DFT results

formula & space group & method & result \\
\hline
hexagonal Hg$_{2}$NBr & P6$_{3}$/mmc & r²SCAN+rVV10 & VB1–VB2 splitting 0.08 eV \\
hexagonal KSrBe$_{2}$(BO$_{3}$)$_{2}$F & P6$_{3}$/m & r2SCAN meta-GGA & bulk modulus B$_{0}$ 104 GPa \\
tetragonal La$_{2}$Ni$_{3}$Sb$_{4}$ & P$\bar{4}$m2 & r2SCAN meta-GGA & bulk resistivity times mean free path along the axis where the product is largest 27.8 ×10⁻¹⁶ Ω m² \\
YSc3O6 & P21/m & r2SCAN meta-GGA & bulk modulus B$_{0}$ 182 GPa \\
tetragonal Ba$_{5}$OS$_{4}$ & I4 & r²SCAN+rVV10 shifted to the HSE06 gap & refractive index n (λ → ∞) 2.09; optical permittivity ε$_{opt}$ 4.35; 589 nm refractive index 2.18; double refraction at long wavelengths 0.010; refractive-index anisotropy at 589 nm 0.010; Abbe number (ν$_{d}$) 15 \\
monoclinic Nb$_{2}$WSeS$_{5}$ & Cm & r²SCAN+rVV10 & lightness (L*) 62; a* coordinate in CIELAB color space -1; b* (CIELAB color) -10; CIELAB chroma 10 \\
Sr2CrCl6 & P21/c & r²SCAN+U+rVV10 & width of the fully spin-polarized energy window below the VBM 2.42 eV; onset of opposite-spin states above the bottom of the conduction band 1.67 eV \\
cubic ordered Mo$_{3}$Ga$_{0.5}$Al$_{0.5}$ & Pm$\bar{3}$ & r2SCAN meta-GGA & G 129 GPa; modulus of elasticity in tension 327 GPa; Poisson coefficient 0.27; D$_{calc}$ 9.25 g/cm³; bulk modulus −V(∂P/∂V) 240 GPa; A^U 0.16 \\